Calculated properties

Calculations on Ir(CH$_3$C(O)CHC(CH$_2$)O)* on Ir(100) with r2SCAN+rVV10//rev-vdW-DF2 (remark: the same calculation in rev-vdW-DF2 missed its lab check) yield a formation energy (against Ir(s), CH4(g), H2O(g) and H2(g)) of 4.79 eV.
With r2SCAN+rVV10//rev-vdW-DF2, we obtain for SiHCH$_3$ on the Si/Ti-terminated (0001) surface of Ti$_5$Si$_3$ (remark: the same calculation in rev-vdW-DF2 missed its lab check; run without spin, with rev-vdW-DF2's change with spin added; the program warned about an electronic state) a formation energy (against CH4(g), SiH4(g) and H2(g)) of -1.16 eV.
Calculations on HfH(cyclo[CCHCHCHCH])(NH) adsorbed on Hf/N-terminated HfN(100) with RPBE//rev-vdW-DF2 (remark: the same calculation in rev-vdW-DF2 missed its lab check) yield a formation energy (against Hf(s), CH4(g), NH3(g) and H2(g)) of 3.89 eV.
Calculations on O interstitial near the amorphous Al$_2$O$_3$/amorphous SiO$_2$ interface (2.6 Å into the amorphous Al2O3 from interface 1, bonded to 1 Al + 1 Si at charge +1, bonded to 1 Al + 1 Si at charge -2, Fermi level at the VBM of amorphous Al2O3, against O2 molecules) with HSE06 hybrid DFT (remark: one site in one model; the defect moves or rebonds away from this site; not checked against measurements) yield a formation energy (charge +1) of 0.67 eV and a formation energy (charge 0) of 1.65 eV.
With r2SCAN meta-GGA, we obtain for H_i near the Si$_3$N$_4$/Al$_{0.25}$Ga$_{0.75}$N interfaces (polar faces of Al$_{0.25}$Ga$_{0.75}$N) (5.7 Å into the amorphous Si3N4 from interface 2, the N face, (000-1), of Al0.25Ga0.75N against Si3N4, bonded to 1 N at charge +1, bonded to 1 Si at charge -1, Fermi level at the VBM of Al0.25Ga0.75N, against H2 molecules) (remark: one site in one model; not checked against measurements) a formation energy (charge +1) of -1.69 eV.
Calculations on SiH$_2$Cl on CH$_2$CHCH$_2$-covered, Si-terminated NiSi$_2$(111) (CH$_2$CHCH$_2$ coverage 5.2 nm⁻²) (supercell area of 1.15 nm²) with RPBE//rev-vdW-DF2 (remark: the same calculation in rev-vdW-DF2 missed its lab check on clean surfaces; the surface itself rearranges; the layer has a lower arrangement that the search missed; the search may have missed a lower arrangement of the layer) yield a formation energy (against SiH4(g), HCl(g) and H2(g)) of 0.09 eV and a change in adsorption energy from the clean surface (positive if weaker) of 1.05 eV.
With rev-vdW-DF2, we obtain for SiH$_2$I adsorbate on Co/Si-terminated CoSi(100) with a preadsorbed Me-amd density of 3.2 nm⁻² (1.56 nm² cell, Me-amd: N,N'-dimethylacetamidinate) (remark: this method missed its lab check on clean surfaces; the layer has a lower arrangement that the search missed) a formation energy (against SiH4(g), HI(g) and H2(g)) of -1.53 eV.
With HSE06 hybrid DFT, we obtain for interstitial F in amorphous In-Ga-Zn oxide (In:Ga:Zn = 1:2:1) (at a site where it rests at charge -1 as a fluoride ion, with F bonded to Ga at 2.03 Å, In at 2.32 Å, In at 2.58 Å, Fermi level at the conduction band minimum, against ½F2) (remark: a learned potential made the glass; not checked against measurements; one site in one model) a formation energy (charge -1) of -3.24 eV.
With r2SCAN meta-GGA, we obtain for O interstitial defect in a low-density amorphous InGaZnO$_4$ network (5.53 g cm⁻³) (site hosting a peroxo group at defect charge 0, one O neighboring Zn at 1.96 Å and In at 2.13 Å, its partner three In at 2.18, 2.24 and 2.33 Å, Fermi level at the bottom of the conduction band, with respect to 1/2 O$_2$) (remark: a learned potential made the glass; not checked against measurements, and a related check on crystals missed; a single hole may be bound too weakly; one site in one model; includes a lasting rearrangement of the glass) a formation energy (charge -1) of -0.11 eV.
With r2SCAN+rVV10//rev-vdW-DF2, we obtain for Al(N(CH3)2) adsorbed on Al/Cu-terminated θ-CuAl2(101) (remark: the same calculation in rev-vdW-DF2 missed its lab check) a formation energy (against Al(s), CH4(g), NH3(g) and H2(g)) of 0.88 eV.
With HSE06 hybrid DFT, we obtain for interstitial H in amorphous SnO2 (mean over sites, Fermi level at the conduction band minimum, against ½H2) (remark: a learned potential made the glass; not checked against measurements) a formation energy (charge +1) of -1.50 eV and a formation energy (charge -1, counting only the hydride at -1) of 1.60 eV.
Calculations on a single Si vacancy in the near-interface region of Al$_2$O$_3$ on (001)-oriented Si (8.6 Å into the Si from interface 2, the lower (001) face of Si against Al2O3, at a site bonded to 4 Si, Fermi level at the VBM of Si, against Si) with r2SCAN meta-GGA (remark: one site in one model; not checked against measurements) yield a formation energy (charge +1) of 3.99 eV and a formation energy (charge -1) of 4.52 eV.
With rev-vdW-DF2, we obtain for CHOH(ads) on Ru(10$\bar{1}$5) with an initial acetylacetonate coverage of 1.8 per nm² (1.69 nm² cell, acac: acetylacetonate) (remark: this method missed its lab check on clean surfaces) a formation energy (against CH4(g), H2O(g) and H2(g)) of 0.80 eV.
Calculations on N replacing O near the interface of an amorphous HfO$_2$ layer on amorphous SiO$_2$ (1.3 Å into the amorphous HfO2 from interface 1, at a site bonded to 3 Hf, Fermi level at the VBM of amorphous HfO2, against N2 molecules and O2 molecules) with HSE06 hybrid DFT (remark: one site in one model; a nearby site is lower; a lower state of another sort isn't counted; includes a wider rearrangement of the stack; not converged with the cell's size; not checked against measurements) yield a formation energy (charge +4) of -2.19 eV.
Calculations on CH adsorbed on Al/Co-terminated CoAl(110) precovered with 3.3 Al(CH3) per nm² (0.91 nm² cell) with RPBE//rev-vdW-DF2 (remark: the same calculation in rev-vdW-DF2 missed its lab check on clean surfaces) yield a formation energy (against CH4(g) and H2(g)) of 1.27 eV and a change in adsorption energy from the clean surface (positive if weaker) of 0.03 eV.
Calculations on O interstitial in amorphous In-Ga-Zn-O (In:Ga:Zn = 10:1:1) (where, in charge state 0, a peroxide bond joins an O with 2.17 and 2.21 Å bonds to In and an O with 2.16 and 2.24 Å bonds to In, E$_F$ at the conduction band bottom, referenced to half the energy of O$_2$) with HISS (remark: a learned potential made the glass; not checked against measurements, and a related check on crystals missed; one site in one model; includes a lasting rearrangement of the glass) yield a formation energy (charge 0) of 0.40 eV.
With RPBE//rev-vdW-DF2, we obtain for CHC(CF3)O adsorbed on Rh(100) (remark: the same calculation in rev-vdW-DF2 missed its lab check) a formation energy (against CH4(g), H2O(g), HF(g) and H2(g)) of 6.10 eV.
Calculations on PtO(CH2CHCH2) adsorbed on Pt(111) with optB88-vdW//rev-vdW-DF2 (remark: the same calculation in rev-vdW-DF2 missed its lab check) yield a formation energy (against Pt(s), CH4(g), H2O(g) and H2(g)) of 3.96 eV.
Calculations on an O vacancy near the interface of HfO2/SiO2 on Si(001) (model 2) (2.8 Å into the amorphous SiO2 from interface 3, the second interface of SiO2 with HfO2, at a site bonded to 2 Si, Fermi level at the VBM of Si, against O2 molecules) with HSE06 hybrid DFT (remark: one site in one model; not converged with the cell's size; not checked against measurements) yield a formation energy (charge +2) of 6.80 eV.
With RPBE//rev-vdW-DF2, we obtain for AlH$_2$ adsorbate on D0₂₃-type ZrAl$_3$(110), Al termination (remark: the same calculation in rev-vdW-DF2 missed its lab check) a formation energy (against Al(s) and H2(g)) of -0.18 eV.
With HISS, we obtain for N on O's site near the interface of amorphous SiO2 on amorphous InGaZnO4 (0.8 Å into the amorphous InGaZnO4 from interface 1, at a site bonded to 1 Ga + 1 In + 1 Si, Fermi level at the VBM of amorphous InGaZnO4, against N2 molecules and O2 molecules) (remark: one site in one model; includes a wider rearrangement of the stack; not converged with the cell's size; not checked against measurements) a formation energy (charge +3) of -2.93 eV and a formation energy (charge +2) of 0.02 eV.
With RPBE//rev-vdW-DF2, we obtain for NiHCl* on Al-terminated NiAl(100) (remark: the same calculation in rev-vdW-DF2 missed its lab check) a formation energy (against Ni(s) and HCl(g)) of -2.58 eV.
With r2SCAN meta-GGA, we obtain for N on O's site near the interface of SiO2 on the polar faces of GaN (6.0 Å into the amorphous SiO2 from interface 2, the N face, (000-1), of GaN against SiO2, at a site bonded to 2 Si, Fermi level at the VBM of GaN, against N2 molecules and O2 molecules) (remark: one site in one model; not checked against measurements) a formation energy (charge +1) of 5.19 eV, a formation energy (charge 0) of 5.10 eV and a formation energy (charge -1) of 7.37 eV.
Calculations on SiH2Cl adsorbed on Si-terminated NbSi2(10-12) precovered with 16.3 F per nm² (1.53 nm² cell) with optB88-vdW//rev-vdW-DF2 (remark: the same calculation in rev-vdW-DF2 missed its lab check on clean surfaces; the surface itself rearranges; the layer rearranges into a higher form than its reference, and a lower one may exist; the layer has a lower arrangement that the search missed; may include a further rebuilding of the surface) yield a formation energy (against SiH4(g), HCl(g) and H2(g)) of -0.30 eV and a change in adsorption energy from the clean surface (positive if weaker) of 1.30 eV.
Calculations on N on O's site in amorphous Ga-Zn oxide (Ga:Zn = 1:1) (at an O site originally bonded to Ga at 1.85 Å, Ga at 1.89 Å, Zn at 1.97 Å, Fermi level at the conduction band minimum, against ½N2 and ½O2) with r2SCAN meta-GGA (remark: a learned potential made the glass; not checked against measurements, and a related check on crystals missed; one site in one model) yield a formation energy (charge +1) of 6.13 eV.
Calculations on a near-interface Si vacancy, ZrO$_2$/SiO$_2$ on (001) Si (1.7 Å into the Si from interface 1 (upper Si(001) face against SiO$_2$), 4 Si-bonded site, E$_F$ at VBM(Si), Si reservoir) with HISS (remark: one site in one model; the defect moves or rebonds away from this site; not checked against measurements) yield a formation energy (charge +2) of 3.20 eV.
With r2SCAN+rVV10//rev-vdW-DF2, we obtain for Ni-terminated δ-Ni$_2$Si(100) (axes b < a < c) precovered with 2.9 CH$_2$CHCH$_2$ per nm² with adsorbed atomic H (supercell area of 1.05 nm²) (remark: the same calculation in rev-vdW-DF2 missed its lab check on clean surfaces) a formation energy (against H2(g)) of -0.38 eV and a change in adsorption energy from the clean surface (positive if weaker) of -0.04 eV.
Calculations on O interstitial near the amorphous HfO$_2$/amorphous In$_2$O$_3$ interface (d = 2.3 Å from interface 2 (a-In$_2$O$_3$ side), In_1O_1 neighbour shell at q = +2, In_3 at q = -2, E$_F$ = E$_V$ of a-In$_2$O$_3$, O$_2$ molecule reservoir) with HSE06 hybrid DFT (remark: one site in one model; not converged with the cell's size; not checked against measurements) yield a formation energy (charge +2) of -1.29 eV and a formation energy (charge +1) of -0.24 eV.
With HSE06 hybrid DFT, we obtain for an O vacancy near the interface of nitrided SiO2 on 4H-SiC(11-20) (2.6 Å into the amorphous SiO2 from interface 1, at a site bonded to 2 Si, Fermi level at the VBM of 4H-SiC, against O2 molecules) (remark: one site in one model; a charge may be bound only by the small cell; not checked against measurements) a formation energy (charge +1) of 6.60 eV.
Calculations on Al(N(CH3)2)Cp adsorbed on Al-terminated Ni2Al3(10-11) with rev-vdW-DF2 (remark: this method missed its lab check) yield a formation energy (against Al(s), CH4(g), NH3(g) and H2(g)) of 5.36 eV.
Calculations on Al(C2H5)Cl adsorbed on Al/Ru-terminated RuAl(110) with RPBE//rev-vdW-DF2 (remark: the same calculation in rev-vdW-DF2 missed its lab check) yield a formation energy (against Al(s), CH4(g), HCl(g) and H2(g)) of -0.46 eV.
Calculations on V_Ga near the interface of Al$_2$SiO$_5$ with the (0001) face of GaN (0.8 Å into the GaN from interface 1, the Ga face, (0001), of GaN against Al2SiO5, at a site bonded to 3 N + 1 O, Fermi level at the VBM of GaN, against α-Ga) with r2SCAN meta-GGA (remark: one site in one model; the defect moves or rebonds away from this site; includes a wider rearrangement of the stack; not converged with the cell's size; not checked against measurements) yield a formation energy (charge +4) of 5.67 eV, a formation energy (charge +3) of 5.19 eV and a formation energy (charge +2) of 6.08 eV.